With PBEsol0, we obtain for Rh₄As₄SeS₃ (#8) (remark: doubtful: it includes the strain energy of another functional's geometry) a formation energy referenced to the Pmn21 phases of RhAsS and RhAsSe of 8.144 meV per atom.